DFT results

When Cu2Cd3Ca2 in C2/m (ε_biax = -0.8% in the (001) plane) is calculated with DFT (r2SCAN), the unit cell dimension a is 10.17 Å, the cell parameter along the b axis is 4.324 Å, the cell parameter along the c axis is 7.523 Å, the ρ is 5.991 g cm⁻³, the average nearest-neighbor distance ⟨dNN⟩ is 2.771 Å and the shortest Cd–neighbor distance in the first coordination shell is 2.679 Å. We ran hybrid DFT (HSE06) on Sr2SnO4 in P42/ncm (+1% uniaxial strain along [001]) and found that its unit cell dimension a is 5.763 Å, its cell parameter along the c axis is 12.59 Å, its ρ is 5.684 g cm⁻³, its average nearest-neighbor distance ⟨dNN⟩ is 2.162 Å, its shortest Sn–neighbor distance in the first coordination shell is 2.038 Å and its distance from tin to the furthest atom in its first coordination sphere is 2.063 Å.